Crystal & Symmetry & Theory & Lattice constant a [Å] & Lattice constant c [Å] & Density [g/cm³] & Mean distance to the nearest neighbour [Å] \\
\hline
intermetallic OsGa₃ & P4₂/mnm & r2SCAN & 6.485 & 6.784 & 9.300 & 2.453 \\